Calculations on the gas-phase reaction AsH2(vinyl) → AsH3 + C2H2 with ωB97M(2)//PBE0-D3(BJ) (remark: not checked against measurements) yield a Δ‡H at 298 K (one step) of 366.0 kJ mol⁻¹.

With DD-PBE0 on HSE06 geometries, we obtain for Re at the Ga position in IGZO (InGaZnO₄) [P2/m, monoclinic] (Ga and Zn ordered in rows, charge +3, spin 1/2, about Cs symmetry, nucleus: In with 6 O at 2.11 to 2.36 Å, 3.72 Å from the atom with the most spin, mean of 2 alike) (remark: the sign means little, as η is near 1) a quadrupolar coupling constant CQ of ¹¹⁵In of 188 MHz.